Calculated properties

Task: estimate the HSEsol result for the CsCl-type UAs (110) surface (film 9.8 angstroms in thickness).
Answer: work function Φ 3.64 eV

Q: What does vdW-DF-C09 give for the Ga5MoSc2 (100) surface in I4mm, No. 107 (film 15.3 angstroms in thickness)?
A: The work function Φ is 4.27 eV.

Task: estimate the DFT (r2SCAN) result for the In3Se2S2 (110) surface in C2/m, No. 12 (film 7.4 angstroms in thickness).
Answer: work function Φ 5.04 eV

Q: What does DFT-PBEsol give for the Al2B3As3Sb2 (010) surface in Imm2, No. 44 (film 3.7 angstroms in thickness) (remark: doubtful: the cells may differ in a second way, such as a distortion that only some of them made, so their differences needn't come from the stated change)?
A: The work function Φ is 4.67 eV.